Calculated properties

When AcF₈H₂Hg (P1̄) is calculated with DFT (r2SCAN), the electrons per atom (filled shells, H 1s) is 0.3, the band centre from the valence band top (filled shells, H 1s) is -6.61 eV, the electrons per atom (filled shells, F 2p) is 5.6 and the band centre from the valence band top (filled shells, F 2p) is -2.29 eV.
When Au₂MnPd₆ (P1̄) is calculated with DFT (r2SCAN), the net magnetic moment is 0.00 μB/atom.
We ran DFT (r2SCAN) on hexagonal BaVSe3 (P63/mmc) and found that its mean Bader basin volume (Ba) is 27.3 Å³, its mean Bader basin volume (V) is 9.9 Å³ and its mean Bader basin volume (Se) is 30.0 Å³.
We ran r2SCAN with spin–orbit coupling on ScPS4 (P21/c) and found that its r2SCAN gap with the coupling is 2.04 eV.
We ran hybrid DFT (HSE06) on Bi₂MgNiO₆ (P2₁/c) and found that its calculated least direct gap is 0.79 eV.
When CuLiSe (Pnma) is calculated with DFT (r2SCAN), the distance to the next valence band is 0.08 eV.
When BeS₂Zn (I4̄2d) is calculated with DFT (r2SCAN), the mean electron effective mass is 0.41 m_e.
We ran DFT (r2SCAN) on HgO₅PTl (C2/c) and found that its r2SCAN gap without the coupling is 1.20 eV.
We ran r2SCAN with spin–orbit coupling on cubic SrHfO3 (Pm-3m) and found that its conduction spin splitting coefficient α is 0.00 eV Å.
When Li₈Mn₂O₁₁Pd₂ (P1) is calculated with r2SCAN+U, the electrons per atom (filled shells, Mn 3d) is 4.8, the band centre from the valence band top (filled shells, Mn 3d) is -4.38 eV, the electrons per atom (filled shells, Pd 4d) is 8.2, the band centre from the valence band top (filled shells, Pd 4d) is -3.56 eV, the electrons per atom (filled shells, O 2p) is 5.1 and the band centre from the valence band top (filled shells, O 2p) is -3.33 eV.
When K₄MnNp₃Te₈ (R3̄m) is calculated with r2SCAN+rVV10, the mean Bader charge (K) is 0.79 e, the mean Bader charge (Mn) is 1.07 e, the mean Bader charge (Np) is 1.68 e and the mean Bader charge (Te) is -1.16 e.
We ran r2SCAN+U on FFeO (P4₁2₁2) and found that its energy above hull is 26 meV/atom and its density is 4.51 g/cm³. Experimentally, FFeO (rutile, P42/mnm) has a density of 4.56 g/cm³ (X-ray density, X-ray cell).
When F₅Fe₄O₃ (P1̄) is calculated with r2SCAN+U, the other spins edge below the valence band top is 1.00 eV and the other spins edge above the conduction band bottom is 0.15 eV.
We ran r2SCAN+U on CrO₄Sc (Fddd) and found that its log moment slope with log volume is 0.57 and its hydrostatic bulk modulus is 156 GPa.
We ran hybrid DFT (HSE06) on Bi₂O₆Pb (P4₂/mnm) and found that its calculated band gap is 0.00 eV. In experiments on Bi2O6Pb (PbSb2O6 type, P-31m), the optical gap is 1.92 eV (diffuse reflectance).
When W2Ga3Al4 (C2/m) is calculated with DFT (r2SCAN), the electrons per atom (filled shells, Al 3p) is 2.1 and the band centre from the Fermi level (filled shells, Al 3p) is -4.69 eV.